Computed values

* gaseous AlF3(OMe2)⁺, doublet, in loosely held pieces, cation of: (dimethyl ether)trifluoroaluminium: ωB97X-D3(BJ) minimum Al-F distance 1.619 angstrom, Al-O internuclear distance 4.092 angstrom